DFT results

We ran PBEsol ΔSCF on HSE06 geometries on a Si atom (bonded to 4 O at 1.58 to 1.65 Å; 3.1 Å from the defect's centre; 4.7 Å into the amorphous SiO2 from the interface) at interstitial H (charge +1; 5.1 Å into the amorphous SiO2 from the interface) in a stack of SiO2 layer on the (111) surface of silicon (remark: atoms' shifts narrowly missed their lab check; one small model of the interface; the frozen core made Si's shifts 12% too large in test molecules; includes this model's interface dipole) and found that its core-level Si 2p binding-energy shift (relative to the mean line inside the Si without the defect) is 4.26 eV, its initial-state part of the Si 2p shift (relative to the mean line inside the Si without the defect) is 1.98 eV and its final-state (screening) part of the Si 2p shift (relative to the mean line inside the Si without the defect) is 2.28 eV.